Calculated properties

1. Ba2HfO4 (I4/mmm): HSE06 calculated energy gap 4.85 eV
2. MoS2 on BiClTe: r2SCAN+rVV10 with HSE06 band edges CBM of MoS<sub>2</sub> relative to BiClTe 0.293 eV